Simulation summary

Calculations on Rh2PdGe2 [P4/mbm] with r2SCAN meta-GGA yield an ε″ (interband, 3 eV) of 9.3 and an ε″ (interband, 5 eV) of 9.9.

Calculations on AuPbSb [P6₃mc] with r²SCAN+rVV10 yield an ε″ (interband, 0.5 eV) of 30, an ε″ (interband, 0.75 eV) of 20, an ε″ (interband, 1 eV) of 19, an ε″ (interband, 1.25 eV) of 59, an ε″ (interband, 1.5 eV) of 60 and an ε″ (interband, 2 eV) of 31.

With r²SCAN+rVV10, we obtain for Ga₂GeBi [I-42d] an ε″ (interband, 3 eV) of 8.9 and an ε″ (interband, 5 eV) of 8.6.

With r2SCAN meta-GGA, we obtain for Mg5Au2Sn2 [Cmce] an ε″ (interband, 3 eV) of 6.7 and an ε″ (interband, 5 eV) of 2.7.